Simulation summary

According to r²SCAN+U+rVV10, CrAgNa2Br6 (R3, rhombohedral) has a volume magnetization μ_0M of 0.13 T. According to r²SCAN+U, MnKF4 (P2_1/c, monoclinic) has a volume magnetization μ_0M of 0.55 T. At the DFT (r2SCAN) level, CoNi6Zn3 (P21/m) shows a volume magnetization μ_0M of 0.42 T and a spin polarization at the Fermi level of -49 %. According to r²SCAN+U, CrCoLa2O6 (P2_1/c, monoclinic) has a volume magnetization μ_0M of 0.30 T. At the r²SCAN+U level, WRb3F6 (P4/mnc, tetragonal) shows a volume magnetization μ_0M of 0.18 T. According to r²SCAN+rVV10, BaCa2EuSb2O (I4mm) has a volume magnetization μ_0M of 0.41 T and a spin polarization at the Fermi level of 88 %. At the DFT (r2SCAN) level, Sc7Sn3 (Immm) shows a volume magnetization μ_0M of 0.31 T and a spin polarization at the Fermi level of 38 %. According to DFT (r2SCAN), ZnRuNiTa (F-43m, cubic) has a volume magnetization μ_0M of 0.090 T and a spin polarization at the Fermi level of -9 %. According to DFT (r2SCAN), Au5ZrSc4 (Pmmm, orthorhombic) has a volume magnetization μ_0M of 0.047 T and a spin polarization at the Fermi level of 9 %. At the r²SCAN+rVV10 level, CsCu2TcCl8 (C2/m) shows a volume magnetization μ_0M of 0.15 T and a spin polarization at the Fermi level of -100 %. At the r²SCAN+U level, MnCoAgCl6 (P-31c, trigonal) shows a volume magnetization μ_0M of 0.41 T and a spin polarization at the Fermi level of 100 %. According to r²SCAN+U, AcCoRuO6 (P312) has a volume magnetization μ_0M of 0.20 T and a spin polarization at the Fermi level of 100 %. At the DFT (r2SCAN) level, La2CuPdO6 (R-3) shows a volume magnetization μ_0M of 0.096 T and a spin polarization at the Fermi level of -100 %. At the DFT (r2SCAN) level, Rb3EuP2O8 (P-3m1, trigonal) shows a volume magnetization μ_0M of 0.30 T. At the DFT (r2SCAN) level, AuCuNi (Cmcm, orthorhombic) shows a volume magnetization μ_0M of 0.084 T and a spin polarization at the Fermi level of -30 %. According to DFT (r2SCAN), PtPdCo (C2/m, monoclinic) has a volume magnetization μ_0M of 0.78 T and a spin polarization at the Fermi level of -66 %. At the DFT (r2SCAN) level, CoCrAs2 (Pmn2_1, orthorhombic) shows a volume magnetization μ_0M of 0.65 T and a spin polarization at the Fermi level of 42 %. According to DFT (r2SCAN), Zn6Co6Hf (Immm, orthorhombic) has a volume magnetization μ_0M of 0.65 T and a spin polarization at the Fermi level of 24 %. At the DFT (r2SCAN) level, Y12Co6Bi (Im-3) shows a volume magnetization μ_0M of 0.027 T and a spin polarization at the Fermi level of 61 %. According to r²SCAN+U, CeSrO2Br (Cmc2_1, orthorhombic) has a volume magnetization μ_0M of 0.10 T. At the DFT (r2SCAN) level, NbMnMg2N4 (P2/m, monoclinic) shows a volume magnetization μ_0M of 0.53 T and a spin polarization at the Fermi level of 34 %. At the r²SCAN+rVV10 level, C18H30N8NiO10 (P-1, triclinic) shows a volume magnetization μ_0M of 0.041 T. At the DFT (r2SCAN) level, CrCu2Na2Se4 (C2/m, monoclinic) shows a volume magnetization μ_0M of 0.18 T and a spin polarization at the Fermi level of 15 %. At the r²SCAN+rVV10 level, Am(NO3)(SO4)·3H2O (P2_1/m, monoclinic) shows a volume magnetization μ_0M of 0.37 T. According to DFT (r2SCAN), Sr6GaSi2 (Immm) has a volume magnetization μ_0M of 0.058 T and a spin polarization at the Fermi level of 59 %. At the DFT (r2SCAN) level, Pt2NiFe5 (Pbam, orthorhombic) shows a volume magnetization μ_0M of 1.86 T and a spin polarization at the Fermi level of -61 %. At the r²SCAN+U level, UWO5 (P2221) shows a volume magnetization μ_0M of 0.059 T. According to DFT (r2SCAN), Cu3La2 (Cmcm, orthorhombic) has a volume magnetization μ_0M of 0.027 T and a spin polarization at the Fermi level of -10 %. According to DFT (r2SCAN), NiV3S6 (P-1) has a volume magnetization μ_0M of 0.21 T and a spin polarization at the Fermi level of 100 %. According to DFT (r2SCAN), Ru2PaBa3O9 (P-3m1, trigonal) has a volume magnetization μ_0M of 0.16 T and a spin polarization at the Fermi level of -100 %. According to DFT (r2SCAN), GaNi2Co5 (Amm2, orthorhombic) has a volume magnetization μ_0M of 1.29 T and a spin polarization at the Fermi level of -66 %. At the DFT (r2SCAN) level, GaNi6Mn (P4/mmm, tetragonal) shows a volume magnetization μ_0M of 0.86 T and a spin polarization at the Fermi level of -22 %.